First-principles data

Ga2Te2ClI (P2/m, #10) by PBE+D3(BJ) → average interlayer spacing 7.614 Å
ScSb3SeTe5 (Cm, #8) by PBE+D3(BJ) → average interlayer spacing 9.897 Å
BiSbS3 (Cm, #8) by PBE+D3(BJ) → average interlayer spacing 8.803 Å
CdZnCl2Br2 (Cm, #8) by r²SCAN+D3(BJ) → average interlayer spacing 6.052 Å
Hf2ZrS2Se4 (Cm) by r²SCAN+D3(BJ) → average interlayer spacing 6.112 Å
Sb4Se3Te3 (Cm, #8) by PBE+D3(BJ) → average interlayer spacing 9.672 Å
BiSb3Se3Te3 (Cm, #8) by PBE+D3(BJ) → average interlayer spacing 9.889 Å
paralaurionite (HPbOCl) by rev-vdW-DF2 → average interlayer spacing 6.450 Å
In2Ga4SeS5 (Cm, #8) by r²SCAN+D3(BJ) → average interlayer spacing 8.008 Å
Bi2Sb2Se3STe2 (Pm, #6) by PBE+D3(BJ) → average interlayer spacing 9.562 Å
Hf2Sn2Se3S5 (Cm, #8) by PBE+D3(BJ) → average interlayer spacing 5.871 Å
LuVS6 (Pm) by PBE+D3(BJ) → average interlayer spacing 8.970 Å
TiSnS2Se2 (Cm, #8) by r²SCAN+D3(BJ) → average interlayer spacing 5.998 Å
NbWN2Cl2 (Cm) by PBE+D3(BJ) → average interlayer spacing 5.511 Å
NbMo2S3Se3 (Cm) by PBE+D3(BJ) → average interlayer spacing 6.033 Å
CrNbS2Se2 (P2/m, #10) by rev-vdW-DF2 → average interlayer spacing 5.957 Å
WReS2Te2 (Pm) by PBE+D3(BJ) → average interlayer spacing 6.858 Å
SbVS4 (P2/m, #10) by PBE+D3(BJ) (remark: doubtful) → average interlayer spacing 5.439 Å
Hf2Zr2Se5Te3 (Pm, #6) by PBE+D3(BJ) → average interlayer spacing 6.307 Å
Sn4SeS3 (Pm) by rev-vdW-DF2 → average interlayer spacing 11.38 Å
2H-tungsten(IV) telluride, nanosheet, N = 2 layers by rev-vdW-DF2 (remark: doubtful) → average interlayer spacing 7.106 Å
Mo2SSe3 (P21/m) by PBE+D3(BJ) → average interlayer spacing 6.301 Å
In4Ga2TeSe5 (Cm) by r²SCAN+D3(BJ) → average interlayer spacing 8.420 Å
Sn3GeSe4 (Cm) by rev-vdW-DF2 → average interlayer spacing 7.962 Å